crystal & case & theory & remark & quadrupole coupling constant e²qQ/h of ⁷⁵As [MHz] & site spin magnetisation (Voronoi-cell integration) [electrons] \\
\hline
AsGa & Se-vacancy pair (Se$_{As}$–Va$_{Ga}$), charge -1, spin 1/2, about Cs symmetry, nucleus: As with 4 Ga at 2.45 to 2.49 Å, 4.17 Å from the atom with the most spin, mean of 2 alike & PBEsol on HSE06 geometries & probably depends on the cell's size & 12.6 & 0.037 \\